{"formula": "Ba3ThSe7", "sg": "No. 44", "xc": "r2SCAN+rVV10 and r2SCAN", "largest longitudinal e [C/m²]": 0.32, "largest longitudinal d [pC/N]": 7.9, "largest shear d [pC/N]": 17.9, "size of hydrostatic d [pC/N]": 0.8, "largest longitudinal g [mV m/N]": 73.3, "largest thickness coupling k2 [%]": 1.3}
{"formula": "Na2Mg2FeH8", "sg": "Pbam", "case": "holes", "xc": "r2SCAN+SOC", "remark": "The holes are so heavy that they may hop rather than move in bands, which the calculation assumes", "Seebeck coefficient at 900 K (doping 1e+18 per cm³) [μV/K]": 907, "Seebeck coefficient at 900 K (doping 1e+19 per cm³) [μV/K]": 708, "Seebeck coefficient at 900 K (doping 1e+20 per cm³) [μV/K]": 510, "Seebeck coefficient at 900 K (doping 1e+21 per cm³) [μV/K]": 314}